DFT results

| Formula | Symmetry | System | Method | Remark | Result | expt. |
|---|---|---|---|---|---|---|
| Ba₂LaNbO₆ | R3̄ | (0001) in-plane biaxial strain of +1.6%, no out-of-plane cell relaxation | DFT (r2SCAN) | - | frequency of the lowest Γ-point optical mode (negative values denote imaginary frequencies) 52.71 cm^-1; average ε∞ 4.470; directionally averaged long-wavelength refractive index 2.114; birefringence (ne − no) -0.022 | - |
| Hf₂MoPt | Fm3̄m | - | SevenNet-l3i5 (machine-learned potential) | - | ΔHf -0.66 eV atom⁻¹ | - |
| BaCo₂O₆ | P3̄1m | - | hybrid DFT (HSE06) | - | largest normal-mode wavenumber at the simulation cell's Brillouin-zone center 703.9 cm^-1; max. atomic spin moment ms 1.467 μ_B | - |
| SrPbSeO₆ | P312 | - | optB86b-vdW | - | V/N 14.5 Å³ per atom | - |
| Ba₂CdCaSe₄ | P2/m | - | DFT (r2SCAN) | - | frequency of the lowest Γ-point optical mode (negative values denote imaginary frequencies) 36.63 cm^-1; average ε∞ 5.876; directionally averaged long-wavelength refractive index 2.424 | - |
| GaBNSb | P3m1 | - | DFT (PBEsol) | doubtful | ħω_p (directional average) 2.790 eV; unscreened plasma frequency along c 1.947 eV; ρλ along the c-axis 73.94 10⁻¹⁶ Ω m² | - |
| AcHgO₆I | P312 | ε_biax = -1.5% in the (0001) plane | DD-PBE0+SOC | - | calculated band gap 4.01 eV | - |
| IrAl₂ | Immm | - | hybrid DFT (HSE06) | - | ΔHf -0.92 eV atom⁻¹ | - |
| NaAlSe₂S | Cm | - | SG4 | - | ΔHf -0.61 eV atom⁻¹ | - |
| Ta2B | R3m | on the lattice of Zr2B | SCAN | - | calculated band gap 0.00 eV | unstrained Ta2B (C16 (Al2Cu type), I4/mcm): band gap = 0 eV (a metal, no gap) |
| Cu2ZnSnS4 | I-4 | +3.6% biaxial strain in the (001) plane | PET-OMAD-S (machine-learned potential) | - | frequency of the lowest Γ-point optical mode (negative values denote imaginary frequencies) 73.54 cm^-1 | - |
| BaCu₂TiTe₃Se | P1 | - | M08-HX | - | calculated min. direct gap 4.019 eV | - |
| Pb₄SSe₂Te | Cmmm | - | DFT (PBEsol) | - | lattice constant a 8.672 Å; unit-cell edge length b 12.27 Å; lattice parameter c 4.340 Å; crystallographic density Dx 8.242 g/cc; nearest-neighbor distance averaged over all atoms 3.016 Å | - |
| delafossite PdCoO₂ | R3̄m | ε_biax = -1.6% in the (101̄0) plane | DFT (PBEsol) | - | V/N 9.9 Å³ per atom | - |
| Ga₅BAs₆ | Pmm2 | - | DFT (r2SCAN) | without LO-TO splitting | highest optical phonon frequency at Γ 581 cm^-1 | - |
| TlMgBiBr₆ | P312 | - | LAK | - | V/N 36.2 Å³ per atom | - |
| La2ScCu | P4mm | - | N12 | - | calculated band gap 0.00 eV | - |
| CeOHI | R3̄m | - | MACE-MPA-0+D3(BJ) (machine-learned potential) | - | frequency of the lowest Γ-point optical mode (negative values denote imaginary frequencies) 38.82 cm^-1 | - |
| ZrOHI | R-3m | at 8 GPa | rVV10 | without LO-TO splitting | highest optical phonon frequency at Γ 1306 cm^-1 | - |
| BaHfN₂ | P4/nmm | - | hybrid DFT (HSE06) | without LO-TO splitting | highest optical phonon frequency at Γ 726 cm^-1 | - |
| RhPdCuAl | F-43m | at 12 GPa | SOGGA | - | frequency of the lowest Γ-point optical mode (negative values denote imaginary frequencies) 204.8 cm^-1 | - |
| Li₂PtH₆ | Fm3̄m | ε_biax = +1.2% in the (001) plane | DFT (r2SCAN) | - | calculated min. direct gap 4.879 eV | - |
| HfNb3C2N2 | P3m1 | - | DFT (PBEsol) | - | ΔHf -0.75 eV atom⁻¹ | - |
| Pt₈Pd₃Au | C2/m | - | DFT (r2SCAN) | - | bulk modulus K 238 GPa | - |
| CaCdF₄ | P4/mmm | - | r2SCAN+D4 | - | V/N 13.1 Å³ per atom | - |
| Cr6PdPtN2 | Fm-3m | - | DFT (LDA) | - | V/N 10.7 Å³ per atom | - |
| PbCdSTe | R3m | - | BEEF-vdW | - | frequency of the lowest Γ-point optical mode (negative values denote imaginary frequencies) 33.70 cm^-1 | - |
| BaAg₂SiS₂Te₂ | C2 | - | DFT (r2SCAN) | - | reciprocal of the direction-averaged inverse hole effective mass 0.471 m0 | - |
| In₃Ga₂P₄Sb | R3m | - | N12 | - | V/N 24.6 Å³ per atom | - |
| Na2ScBiS4 | P2/m | - | MACE-MPA-0 (machine-learned potential) | - | bulk modulus K 44 GPa | - |
| Ga2AlP2Sb | I-4m2 | at 3 GPa | TM | - | V/N 21.7 Å³ per atom | - |
| TaRuAs | F4̄3m | - | RPA@r2SCAN | - | ΔHf -0.48 eV atom⁻¹ | - |